Simulation summary

YScCTe in P63mc / GGA-PBEsol (remark: without LO-TO splitting) / top optical phonon 463 cm-1
MgLi2SiSe4 in I-42m / HSE / calculated band gap 3.33 eV